Computed values

According to LDA on r2SCAN+rVV10 geometries, a freestanding (001)-oriented Hf0.5Zr0.5O2 thin film 6 cation layers thick, cut from the ferroelectric orthorhombic Pca2_1 phase (P ∥ c, Hf/Zr layer-ordered, 1×2 supercell, passivated by 2 OH⁻ on the +P face and 2 H⁺ on the −P face, 1 Ba_Hf + 1 V_O per 53 Å², dopants in the top cation layer of the +P face) (remark: the same calculation in r2SCAN+rVV10 missed its lab check; includes a lasting rearrangement of the host; includes a rearrangement of a face with the dopants in the middle) has a Ba segregation energy with respect to the film middle (negative = segregation favored) of -2.157 eV per Ba.
At the PBEsol on r2SCAN+rVV10 geometries level, a slab model of the monoclinic ZrO2 (-111) surface (P21/c, free-standing, 6 cation layers) (no surface passivation, Ba incorporated on Zr sites of the second cation layer from the top, 1 per 44 Å² cell along with 1 oxygen vacancy) (remark: the same calculation in r2SCAN+rVV10 missed its lab check) shows a Ba segregation energy with respect to the film middle (negative = segregation favored) of -0.308 eV per Ba.